Computed values

Crystal  Space group  Functional  Remark  Total magnetic moment per atom [μB/atom]
Li3NiF5  R3m  r²SCAN+U  -  0.00
LaZnNS  Cmc2_1  HSE06  -  0.00
Hf2Fe3Sb2  R3m  PBE  -  0.00
potassium perchlorate  F-43m  HSE06  -  0.00
Li2Mg7  P-31m  r2SCAN  -  0.00
ScTiFe4  F-43m  r2SCAN  -  1.14
Re2CoIr7  P4/nmm  r2SCAN  -  0.00
lutetium hafnate  C2/m  r2SCAN  -  0.00
K2TiSiO5  P1  r2SCAN  -  0.00
ScSI  P3m1  r²SCAN+D4  -  0.00
LiScSe2  Pm  r²SCAN+rVV10  -  0.00
CsSrSb  P4/nmm  PBE  -  0.00
CaYIr4B4  F222  r2SCAN  -  0.00
Nb2CAs MAX phase  -  r2SCAN  -  0.00
NiCo2O6  P-31m  r2SCAN  -  0.00
Zr2Fe3Ga  R-3m  PBE  -  0.62
L21 Ru2NbGa  -  r2SCAN  -  0.00
Be2Fe(PO4)2  P-3  r²SCAN+U  the magnetic order is undecided  0.31
Pd2SI2  I41/amd  r2SCAN  -  0.00
Tl2Ag2HfSe4  P4_2/nnm  r²SCAN+rVV10  -  0.00
Gd3NiRh2Sn3  P-62m  r2SCAN  -  2.39
Ta2NbSi  I-4  PBE  -  0.00
Cs2YInCl6  Fm-3m  r2SCAN  -  0.00
Ni6AlSi2  P-62m  PBE  -  0.00